Simulation summary

transition-state theory with Eckart tunneling on ωB97M-V//ωB97X-D3(BJ) predicts that the gas-phase protolysis Rh(CH2CHCH2)(CO)2 + CH3SH → Rh(CH3S)(CO)2 + CH3CHCH2 (remark: this method missed its lab check on rates) has a log10 of the fraction of collisions leading to reaction at 100 °C (high-pressure limit) of -11.9, a log10 of the fraction of collisions leading to reaction at 200 °C (high-pressure limit) of -10.6, a log10 of the fraction of collisions leading to reaction at 300 °C (high-pressure limit) of -9.7 and a log10 of the fraction of collisions leading to reaction at 400 °C (high-pressure limit) of -9.0.
HSE06 on r2SCAN geometries gives an In atom (bonded to 5 O at 2.05 to 2.24 Å) in amorphous multicomponent oxide with In, Ga and Zn cations in a mole ratio of 1:3:6 (quenched structure 6, no defects) (remark: such values missed their lab check, which had only other elements; a learned potential made the glass) a ¹¹⁵In nuclear quadrupole coupling constant (C_Q) of -160 MHz.
harmonic transition-state theory on RPBE//rev-vdW-DF2 gives the surface reaction RhCl(CO)₂_ads → Rh(CO)₂_ads + Cl_ads on single-crystal Rh(111) (remark: a ligand is bound by another atom than usual) a log10 of the backward rate constant in site⁻¹ s⁻¹ at 300 °C and unit coverages of 10.7.
CCSD(T)//ωB97X-D3(BJ) predicts that the gas-phase dissociative ionization e⁻ + InCl3(NHMe2) → InCl3 + HNMe2⁺ + 2 e⁻ (remark: not checked against measurements) has a reaction threshold energy from thermochemistry at 0 K of 9.86 eV.